DFT results

crystal; symmetry; system; functional; remark; result
TiCu2Al; P4mm; -; PET-OMAD-S (machine-learned potential); -; "elastic stiffness c44 96.51 GPa; Poisson's ratio (Hill) 0.371; polycrystalline longitudinal sound velocity 5.290 km/s; polycrystalline transverse sound velocity 2.395 km/s; elastic Debye temperature θ_D 338.4 K"
MoWGe2Si2; Cm; (010)-oriented surface, 9.8 Å slab; PET-OMat-S (machine-learned potential); -; surface energy σ 2.13 J m-2
TaSnTiS6; R3; ultrathin sheet, 2 layers thick; r2SCAN+D3(BJ); doubtful; work function 5.70 eV
Cd3F2Cl4; I4/mmm; -; DFT (PBE); -; electron effective mass 0.33 mₑ